* low-density amorphous InGaZnO4 (5.24 g/cm³), Ga atom (neighbours O at 1.83, 1.86, 1.87 and 1.93 Å; nearest metal Zn at 2.96 Å; 3.72 Å from the defect) at an O vacancy (charge +2; the missing O was bonded to 1 In and 2 Ga; nearest metals Ga at 1.9 Å, Ga at 2.0 Å, In at 2.6 Å, In at 3.0 Å and Zn at 3.5 Å): r2SCAN (remark: such values missed their lab check; a learned potential made the glass) quadrupole coupling C_Q of ⁷¹Ga 19.3 MHz, field-gradient asymmetry η 0.83